Calculated properties

Compound & Symmetry & Functional & Formation energy from the elements [eV/atom] \\
\hline
Si₁₁As₄ & F4̄3m, No. 216 & DFT (r2SCAN) & 0.0 \\
Y2Sc2Te2Se3S2 & P-1 & r2SCANh & -1.9 \\
ordered W₀.₅Mo₀.₅I₂ & Cmc2₁, No. 36 & DFT (r2SCAN) & -0.4 \\
Pr2CuSn4 & Pnma & DFT (r2SCAN) & -0.6 \\